Computed values

BaAlRuO6 (P312) was studied in r2SCAN meta-GGA, where its Pugh's ratio B/G equals 2.49, its longitudinal wave speed cL equals 5.44 km/s, its shear wave velocity equals 2.78 km/s, its mean sound speed equals 3.12 km/s, its Debye temperature θD equals 385 K and its minimal lattice thermal conductivity (k_min) equals 1.1 W m⁻¹ K⁻¹.
Mg8PdGa2 (C2/m) was studied in r2SCAN meta-GGA (remark: metallic, and in good metals electrons carry most of the heat), where its Pugh's ratio B/G equals 1.88, its longitudinal wave speed cL equals 5.10 km/s, its shear wave velocity equals 2.84 km/s, its mean sound speed equals 3.16 km/s, its Debye temperature θD equals 349 K and its minimal lattice thermal conductivity (k_min) equals 0.82 W m⁻¹ K⁻¹.
Hf4NiAs (I422) was studied in r2SCAN meta-GGA (remark: metallic, and in good metals electrons carry most of the heat), where its Pugh's ratio B/G equals 3.03, its longitudinal wave speed cL equals 4.03 km/s, its shear wave velocity equals 1.93 km/s, its mean sound speed equals 2.17 km/s, its Debye temperature θD equals 245 K and its minimal lattice thermal conductivity (k_min) equals 0.63 W m⁻¹ K⁻¹.
Within r2SCAN meta-GGA, ZrPdPt4 (Cmcm) (remark: metallic, and in good metals electrons carry most of the heat) is found to have a Pugh's ratio B/G of 2.67, a longitudinal wave speed cL of 4.52 km/s, a shear wave velocity of 2.26 km/s, a mean sound speed of 2.53 km/s, a Debye temperature θD of 300 K and a minimal lattice thermal conductivity (k_min) of 0.79 W m⁻¹ K⁻¹.
SrPdPtSn (R3m) was studied in r2SCAN meta-GGA (remark: metallic, and in good metals electrons carry most of the heat), where its Pugh's ratio B/G equals 2.34, its longitudinal wave speed cL equals 3.47 km/s, its shear wave velocity equals 1.81 km/s, its mean sound speed equals 2.03 km/s, its Debye temperature θD equals 209 K and its minimal lattice thermal conductivity (k_min) equals 0.47 W m⁻¹ K⁻¹.
Within r2SCAN meta-GGA, Ti2Pd2AlSb (I-42d) is found to have a Pugh's ratio B/G of 2.37, a longitudinal wave speed cL of 5.51 km/s, a shear wave velocity of 2.86 km/s, a mean sound speed of 3.20 km/s, a Debye temperature θD of 359 K and a minimal lattice thermal conductivity (k_min) of 0.89 W m⁻¹ K⁻¹.
Within r2SCAN meta-GGA, Pd9AlSn2 (P4/mmm) (remark: metallic, and in good metals electrons carry most of the heat) is found to have a Pugh's ratio B/G of 3.41, a longitudinal wave speed cL of 4.67 km/s, a shear wave velocity of 2.15 km/s, a mean sound speed of 2.42 km/s, a Debye temperature θD of 289 K and a minimal lattice thermal conductivity (k_min) of 0.80 W m⁻¹ K⁻¹.
C2H10CeCl3O3 (P-1) was studied in r2SCAN+rVV10, where its Pugh's ratio B/G equals 2.49, its longitudinal wave speed cL equals 3.44 km/s, its shear wave velocity equals 1.76 km/s, its mean sound speed equals 1.97 km/s, its Debye temperature θD equals 257 K and its minimal lattice thermal conductivity (k_min) equals 0.74 W m⁻¹ K⁻¹.
Within r2SCAN meta-GGA, Ti3CoRh2 (P4/mmm) (remark: metallic, and in good metals electrons carry most of the heat) is found to have a Pugh's ratio B/G of 3.77, a longitudinal wave speed cL of 5.72 km/s, a shear wave velocity of 2.53 km/s, a mean sound speed of 2.86 km/s, a Debye temperature θD of 350 K and a minimal lattice thermal conductivity (k_min) of 1.0 W m⁻¹ K⁻¹.
Within r2SCAN meta-GGA, SmBS3 (Pna21) is found to have a Pugh's ratio B/G of 2.27, a longitudinal wave speed cL of 4.72 km/s, a shear wave velocity of 2.48 km/s, a mean sound speed of 2.78 km/s, a Debye temperature θD of 305 K and a minimal lattice thermal conductivity (k_min) of 0.73 W m⁻¹ K⁻¹.
HfZrAg3 (P4/nmm) was studied in r2SCAN meta-GGA (remark: metallic, and in good metals electrons carry most of the heat), where its Pugh's ratio B/G equals 2.55, its longitudinal wave speed cL equals 4.28 km/s, its shear wave velocity equals 2.17 km/s, its mean sound speed equals 2.43 km/s, its Debye temperature θD equals 271 K and its minimal lattice thermal conductivity (k_min) equals 0.67 W m⁻¹ K⁻¹.
Within r2SCAN meta-GGA, Sc2PtAl3 (R-3m) (remark: metallic, and in good metals electrons carry most of the heat) is found to have a Pugh's ratio B/G of 1.55, a longitudinal wave speed cL of 6.20 km/s, a shear wave velocity of 3.65 km/s, a mean sound speed of 4.05 km/s, a Debye temperature θD of 466 K and a minimal lattice thermal conductivity (k_min) of 1.1 W m⁻¹ K⁻¹.
Within r2SCAN+rVV10, C8H12N2O8Zn (P21/c) is found to have a Pugh's ratio B/G of 2.51, a longitudinal wave speed cL of 4.35 km/s, a shear wave velocity of 2.22 km/s, a mean sound speed of 2.49 km/s, a Debye temperature θD of 356 K and a minimal lattice thermal conductivity (k_min) of 1.1 W m⁻¹ K⁻¹.
PrRhZn (Pnma) was studied in r2SCAN meta-GGA (remark: metallic, and in good metals electrons carry most of the heat), where its Pugh's ratio B/G equals 3.07, its longitudinal wave speed cL equals 4.02 km/s, its shear wave velocity equals 1.91 km/s, its mean sound speed equals 2.15 km/s, its Debye temperature θD equals 235 K and its minimal lattice thermal conductivity (k_min) equals 0.59 W m⁻¹ K⁻¹.
AgBO2 (I-42d) was studied in r2SCAN meta-GGA, where its Pugh's ratio B/G equals 2.40, its longitudinal wave speed cL equals 6.92 km/s, its shear wave velocity equals 3.58 km/s, its mean sound speed equals 4.01 km/s, its Debye temperature θD equals 569 K and its minimal lattice thermal conductivity (k_min) equals 1.8 W m⁻¹ K⁻¹.
PtGeSe (Pca21) was studied in r2SCAN meta-GGA, where its Pugh's ratio B/G equals 1.73, its longitudinal wave speed cL equals 4.79 km/s, its shear wave velocity equals 2.73 km/s, its mean sound speed equals 3.04 km/s, its Debye temperature θD equals 342 K and its minimal lattice thermal conductivity (k_min) equals 0.81 W m⁻¹ K⁻¹.
NiPd2Cu2 (C2/m) was studied in r2SCAN meta-GGA (remark: metallic, and in good metals electrons carry most of the heat), where its Pugh's ratio B/G equals 3.14, its longitudinal wave speed cL equals 4.90 km/s, its shear wave velocity equals 2.32 km/s, its mean sound speed equals 2.61 km/s, its Debye temperature θD equals 332 K and its minimal lattice thermal conductivity (k_min) equals 0.97 W m⁻¹ K⁻¹.
Within r2SCAN meta-GGA, Sc3Cu2Al4 (C2/m) (remark: metallic, and in good metals electrons carry most of the heat) is found to have a Pugh's ratio B/G of 1.46, a longitudinal wave speed cL of 6.68 km/s, a shear wave velocity of 4.00 km/s, a mean sound speed of 4.42 km/s, a Debye temperature θD of 508 K and a minimal lattice thermal conductivity (k_min) of 1.2 W m⁻¹ K⁻¹.
PrRh4B4 (P42/nmc) was studied in r2SCAN meta-GGA (remark: metallic, and in good metals electrons carry most of the heat), where its Pugh's ratio B/G equals 2.33, its longitudinal wave speed cL equals 6.34 km/s, its shear wave velocity equals 3.31 km/s, its mean sound speed equals 3.70 km/s, its Debye temperature θD equals 482 K and its minimal lattice thermal conductivity (k_min) equals 1.4 W m⁻¹ K⁻¹.
BiSbTe (Pnma) was studied in r2SCAN+rVV10, where its Pugh's ratio B/G equals 1.54, its longitudinal wave speed cL equals 2.63 km/s, its shear wave velocity equals 1.55 km/s, its mean sound speed equals 1.72 km/s, its Debye temperature θD equals 159 K and its minimal lattice thermal conductivity (k_min) equals 0.31 W m⁻¹ K⁻¹.
Ti2MnIr2ZnAl2 (P-4m2) was studied in r2SCAN meta-GGA (remark: metallic, and in good metals electrons carry most of the heat), where its Pugh's ratio B/G equals 1.88, its longitudinal wave speed cL equals 5.94 km/s, its shear wave velocity equals 3.31 km/s, its mean sound speed equals 3.69 km/s, its Debye temperature θD equals 457 K and its minimal lattice thermal conductivity (k_min) equals 1.2 W m⁻¹ K⁻¹.
C5H6N2O2S (P-1) was studied in r2SCAN+rVV10, where its Pugh's ratio B/G equals 2.86, its longitudinal wave speed cL equals 3.54 km/s, its shear wave velocity equals 1.73 km/s, its mean sound speed equals 1.94 km/s, its Debye temperature θD equals 272 K and its minimal lattice thermal conductivity (k_min) equals 0.86 W m⁻¹ K⁻¹.
Within r2SCAN meta-GGA, ScFeRuP2 (I-4m2) (remark: metallic, and in good metals electrons carry most of the heat) is found to have a Pugh's ratio B/G of 1.82, a longitudinal wave speed cL of 7.25 km/s, a shear wave velocity of 4.08 km/s, a mean sound speed of 4.54 km/s, a Debye temperature θD of 565 K and a minimal lattice thermal conductivity (k_min) of 1.5 W m⁻¹ K⁻¹.
Within r2SCAN+rVV10, Ti2SbTe2 (R-3m) (remark: metallic, and in good metals electrons carry most of the heat) is found to have a Pugh's ratio B/G of 1.70, a longitudinal wave speed cL of 3.44 km/s, a shear wave velocity of 1.97 km/s, a mean sound speed of 2.19 km/s, a Debye temperature θD of 222 K and a minimal lattice thermal conductivity (k_min) of 0.48 W m⁻¹ K⁻¹.
Within r2SCAN meta-GGA, ZrCrMn (Imma) (remark: metallic, and in good metals electrons carry most of the heat) is found to have a Pugh's ratio B/G of 1.23, a longitudinal wave speed cL of 5.17 km/s, a shear wave velocity of 3.23 km/s, a mean sound speed of 3.56 km/s, a Debye temperature θD of 416 K and a minimal lattice thermal conductivity (k_min) of 1.0 W m⁻¹ K⁻¹.
Ba2Mg15Al2 (R-3m) was studied in r2SCAN meta-GGA (remark: metallic, and in good metals electrons carry most of the heat), where its Pugh's ratio B/G equals 1.19, its longitudinal wave speed cL equals 5.57 km/s, its shear wave velocity equals 3.51 km/s, its mean sound speed equals 3.86 km/s, its Debye temperature θD equals 390 K and its minimal lattice thermal conductivity (k_min) equals 0.81 W m⁻¹ K⁻¹.
Within r2SCAN meta-GGA, ScRh3Zn2 (P-3m1) (remark: metallic, and in good metals electrons carry most of the heat) is found to have a Pugh's ratio B/G of 2.47, a longitudinal wave speed cL of 5.38 km/s, a shear wave velocity of 2.76 km/s, a mean sound speed of 3.09 km/s, a Debye temperature θD of 380 K and a minimal lattice thermal conductivity (k_min) of 1.0 W m⁻¹ K⁻¹.
CoSi3P3 (P21) was studied in r2SCAN meta-GGA, where its Pugh's ratio B/G equals 1.23, its longitudinal wave speed cL equals 8.50 km/s, its shear wave velocity equals 5.31 km/s, its mean sound speed equals 5.85 km/s, its Debye temperature θD equals 701 K and its minimal lattice thermal conductivity (k_min) equals 1.7 W m⁻¹ K⁻¹.
La3Au2Si4 (C2/m) was studied in r2SCAN meta-GGA (remark: metallic, and in good metals electrons carry most of the heat), where its Pugh's ratio B/G equals 1.67, its longitudinal wave speed cL equals 4.79 km/s, its shear wave velocity equals 2.77 km/s, its mean sound speed equals 3.07 km/s, its Debye temperature θD equals 322 K and its minimal lattice thermal conductivity (k_min) equals 0.71 W m⁻¹ K⁻¹.
Within r2SCAN meta-GGA, Dy4Ni2InGe4 (C2/m) (remark: metallic, and in good metals electrons carry most of the heat) is found to have a Pugh's ratio B/G of 1.57, a longitudinal wave speed cL of 4.47 km/s, a shear wave velocity of 2.62 km/s, a mean sound speed of 2.91 km/s, a Debye temperature θD of 321 K and a minimal lattice thermal conductivity (k_min) of 0.74 W m⁻¹ K⁻¹.
Ti6AuAl5 (P2/m) was studied in r2SCAN meta-GGA (remark: metallic, and in good metals electrons carry most of the heat), where its Pugh's ratio B/G equals 1.59, its longitudinal wave speed cL equals 6.51 km/s, its shear wave velocity equals 3.81 km/s, its mean sound speed equals 4.23 km/s, its Debye temperature θD equals 497 K and its minimal lattice thermal conductivity (k_min) equals 1.2 W m⁻¹ K⁻¹.
Sr4Cu3Ag (Pmm2) was studied in r2SCAN meta-GGA (remark: metallic, and in good metals electrons carry most of the heat), where its Pugh's ratio B/G equals 1.90, its longitudinal wave speed cL equals 3.28 km/s, its shear wave velocity equals 1.83 km/s, its mean sound speed equals 2.03 km/s, its Debye temperature θD equals 197 K and its minimal lattice thermal conductivity (k_min) equals 0.41 W m⁻¹ K⁻¹.